[r²SCAN with HSE06 band edges] trigonal yttrium oxyfluoride, missing oxygen atom (remark: further charges may be stable): spectral width of the emission at T = 300 K (h⁺ capture, initial q = +1) = 0.80 eV
[r²SCAN+U] inverse spinel nickel gallate (space group P4122, No. 91), (110) facet, terminated by a half layer of Ga over NiGaO4, Ga, NiGaO4, Ga, NiGaO4 and Ga: offset of occupied surface levels above the VB edge = 0.45 eV, direction-averaged surface stress (tensile positive) = -0.6 N/m
[r²SCAN with HSE06 band edges] Ge2SiO6 (space group C2/c), Sb on Ge's site: (+1/0) thermodynamic transition level above the valence band edge = 3.24 eV, (+1/0) thermodynamic transition level below the conduction band edge = 2.66 eV, (0/-1) thermodynamic transition level above the valence band edge = 3.47 eV, (0/-1) thermodynamic transition level below the conduction band edge = 2.43 eV
[DFT (r2SCAN)] TaW (space group Pm-3m, No. 221), single molybdenum impurity atom (remark: it replaces W): solution energy at the solubility limit = 0.06 eV, ΔV = -0.3 Å³ per solute atom